Task: estimate the TASK result for Pb2Zn2S3Se (P3m1).
Answer: conduction-band effective mass 0.51 m0